Simulation summary

Compound, Theory, Remark, Shortest distance to an Rh atom at the most stable adsorption site [Å], "Height h at the preferred adsorption site, above the top atom of the clean surface [Å]", net Bader charge at the lowest-energy adsorption site [e], Magnitude of the adatom's Hirshfeld magnetic moment (spin only) at the lowest-energy site [μ_B]
a single Cl adatom on Rh(100), r2SCAN+rVV10, the program warned about an electronic state, 2.51, 1.61, -0.44, 0.00